First-principles data

compound & symmetry & case & functional & remark & result \\
\hline
RhCoAl$_2$ & #123 & substitutional nickel impurity at the cobalt site, 12.5% Ni substitution & DFT (PBE) & - & density of states within about 0.4 eV of the Fermi level 0.379 states/eV per atom; spin polarisation near the Fermi level 11.90 %; net spin moment of the cell 2.218 μB; largest spin moment on one atom 0.404 μB \\
Al$_4$P$_3$As & #115 & neutral arsenic vacancy, biaxial ε$_∥$ = +1.5% on (001), 32 atoms/cell & DFT (PBEsol) & doubtful & net spin moment of the cell 1 μB \\
lithium bromide & - & (001)-cut slab, ~14 Å thick & DFT (PBEsol) & - & calculated band gap 4.92 eV \\
InGa$_4$As$_4$Sb & #160 & (11-20) face, film thickness 8.3 Å & DFT (PBEsol) & - & surface energy 0.56 J/m² \\
GeSiO$_4$ & #31 & (100) face, film thickness 8.3 Å & DFT (PBEsol) & - & mean distance to the nearest neighbour 1.762 Å; distance between the film's outermost nuclei 7.569 Å; shortest distance between two atoms 1.668 Å \\
MnP-type CrP & Pnma & - & DFT (r2SCAN) & - & density of states within about 0.2 eV of the Fermi level 0.730 states/eV per atom \\
Hf3TaSe8 & C2/m & sheet, 2 layers & PBE+D3(BJ) & - & mean distance to the nearest neighbour 2.636 Å; height between the outermost atoms 9.362 Å; mean spacing of the layers 6.102 Å \\
elemental selenium & #65 & - & r2SCAN+rVV10 & - & density of states within about 0.4 eV of the Fermi level 0.525 states/eV per atom \\
Sn$_2$GeSiO$_8$ & #12 & neutral oxygen vacancy (next to 1 Ge and 2 Sn), 36-atom host supercell, chemical potentials taken from the elemental phases & SevenNet-0 (machine-learned potential) & - & formation energy 3.93 eV \\
Ca$_4$PBiO & #107 & neutral oxygen vacancy, 35-atom host supercell, chemical potentials taken from the elemental phases & MACE-MPA-0+D3(BJ) (machine-learned potential) & - & formation energy 6.90 eV \\
InGaS$_2$ & #31 & (100) face, film thickness 7.5 Å & DFT (PBEsol) & - & electron affinity 4.51 eV \\
2H-tin(IV) sulfide & #164 & - & PBE+D3 & - & volume 23.2 Å³ per atom \\